First-principles data

gaseous Y(OAc)3, name: tris(acetato)yttrium by ωB97M-V//ωB97X-D3(BJ) → O 2p contribution to the hole orbital after ionisation without geometry relaxation 96 %, √⟨r²⟩ of the orbital emptied upon vertical ionization 2.6 Å